Simulation summary

D019 Ir3W (P6_3/mmc, no. 194), Mo atom occupying a W lattice site, substitution level 1/6 / DFT (r2SCAN) / lattice constant a: 5.515 Å / lattice constant c: 4.407 Å / mean distance from the doped site to its 12 nearest neighbours: 2.739 Å / change in volume per atom: -0.080 %
orthorhombic PtIr3(010) surface (Pmmn, no. 59), film thickness 7.7 Å / DFT (PBEsol) / density of states within about 0.2 eV of the Fermi level: 1.356 states/eV per atom